r²SCAN run on Ba2GeO3 [P-3] finished: average volume per atom = 19.6 Å3/atom